Simulation summary

| formula | space group | functional | single-crystal elastic constant C13 [GPa] | single-crystal elastic constant C33 [GPa] | single-crystal elastic constant C44 [GPa] | Hill-averaged Poisson ratio | polycrystalline longitudinal sound velocity [km s⁻¹] | transverse elastic wave velocity in the polycrystal [km s⁻¹] |
|---|---|---|---|---|---|---|---|---|
| Rb2NaIrCl6 | P-3m1, no. 164 | GGA-PBEsol | 2.43 | 19.82 | 3.81 | 0.240 | 2.307 | 1.350 |